When Ce3Ru2Au2Si4 (space group Immm) is calculated with r²SCAN, the field gradient Vzz (Ru) is 8.05 ×10²¹ V/m², the field gradient's asymmetry (Ru) is 0.09, the quadrupole coupling size (Ru) is 89.6 MHz and the highest NQR line (Ru) is 26.8 MHz.
When CuMgP2O7 (space group P2_1/c) is calculated with r2SCAN+U, the field gradient Vzz (Cu) is -18.4 ×10²¹ V/m², the field gradient's asymmetry (Cu) is 0.41, the quadrupole coupling size (Cu) is 97.9 MHz, the highest NQR line (Cu) is 50.3 MHz, the field gradient Vzz (Mg) is 1.27 ×10²¹ V/m² and the field gradient's asymmetry (Mg) is 0.44.
When DyPd2Si (space group Pnma) is calculated with r²SCAN, the field gradient Vzz (Pd) is -6.46 ×10²¹ V/m², the field gradient's asymmetry (Pd) is 0.65, the quadrupole coupling size (Pd) is 103 MHz, the highest NQR line (Pd) is 28.9 MHz, the field gradient Vzz (Si) is 1.90 ×10²¹ V/m² and the field gradient's asymmetry (Si) is 0.75.
We ran r2SCAN+rVV10 on Ba2IrSnN (space group P4/mmm) and found that its field gradient Vzz (Ba) is 12.9 ×10²¹ V/m², its field gradient's asymmetry (Ba) is 0.87, its quadrupole coupling size (Ba) is 73.9 MHz, its highest NQR line (Ba) is 41.4 MHz, its field gradient Vzz (Sn) is 18.2 ×10²¹ V/m² and its field gradient's asymmetry (Sn) is 0.00.
When C4H6N3NaO6 (space group P2_1/c) is calculated with r2SCAN+rVV10, the field gradient Vzz (Na) is -0.34 ×10²¹ V/m², the field gradient's asymmetry (Na) is 0.69, the quadrupole coupling size (Na) is 0.863 MHz and the highest NQR line (Na) is 0.464 MHz.
We ran r²SCAN on TiP2S6 (space group P42/m) and found that its field gradient Vzz (Ti) is 4.54 ×10²¹ V/m², its field gradient's asymmetry (Ti) is 0.00, its quadrupole coupling size (Ti) is 27.1 MHz, its highest NQR line (Ti) is 5.81 MHz, its field gradient Vzz (P) is 0.88 ×10²¹ V/m² and its field gradient's asymmetry (P) is 0.44.
We ran r²SCAN on ScZnGaSn (space group Pmmm) and found that its field gradient Vzz (Sn) is 16.0 ×10²¹ V/m² and its field gradient's asymmetry (Sn) is 0.24.
When (C2H10N2)Br2 (space group C2/m) is calculated with r2SCAN+rVV10, the field gradient Vzz (Br) is -4.80 ×10²¹ V/m², the field gradient's asymmetry (Br) is 0.58, the quadrupole coupling size (Br) is 35.8 MHz and the highest NQR line (Br) is 18.9 MHz.